## IrAl (Pm-3m), Mo migration by the vacancy mechanism, on Al's site, paired with a vacancy of Al
RPBE on r2SCAN geometries results
remark: the same calculation in r2SCAN missed its lab check
E_a for diffusion at constant c_v: 3.05 eV